When an unsupported (101) nanosheet comprising 6 cationic layers of t-ZrO$_2$ (P42/nmc) (indexed on a 3.6 × 3.6 × 5.2 Å cell, bare, doped with 1 Ba for Zr and 1 O vacancy per 45 Å² cell, dopants in the second cation layer) is calculated with r2SCAN on r2SCAN+rVV10 geometries (remark: the same calculation in r2SCAN+rVV10 missed its lab check; includes the doped film's leaving its phase with the dopants in the middle), the segregation energy from the film's middle (negative if favorable) is -0.388 eV per Ba.